Simulation summary

monoclinic In2Ga4N4SbAs [C2] by optB88-vdW (remark: doubtful: it includes the strain energy of another functional's geometry) -> enthalpy of mixing ΔH_mix from the Imm2 end members InGa2N2As and InGa2N2Sb 1.611 meV atom⁻¹